DFT results

compound & space group & system & theory & result \\
\hline
Cd2SeTe & Pmmn & - & rev-vdW-DF2 & formation energy -0.4 eV/atom \\
Zn3PrBi2 & P-3m1 & - & PBEsol+SOC & magnetic moment 0.4 μB/atom \\
FeNi2B & Pnma & biaxially strained by +0.5% in the (001) plane & SevenNet-0 (machine-learned potential) & energy relative to the unstrained cell 0.336 meV/atom; mean in-plane stress, positive in tension 1.105 GPa \\
Be2Mg3Se2Te3 & R3m & - & PET-OMat-S (machine-learned potential) & shear modulus (Hill average) 17.58 GPa; Young's modulus (Hill average) 46.45 GPa; elastic constant C11 64.63 GPa; elastic constant C12 29.89 GPa; elastic constant C13 27.79 GPa; elastic constant C33 92.23 GPa \\
Hf4SnS4Se6 & P3m1 & +1% uniaxial deformation along [1-100] & r2SCAN+rVV10 & energy relative to the unstrained cell 0.902 meV/atom; uniaxial stress, positive in tension 1.255 GPa \\
RuAg3Co2 & P3m1 & - & PBEsol & formation energy 0.3 eV/atom \\
Pd5CuCd4 & P4/mmm & - & PBEsol & volume 16 Å³/atom \\
Rh2CoPtAl4 & R-3m & -2% biaxial strain in the (0001) plane & HSE06 & theoretical band gap 0.0 eV \\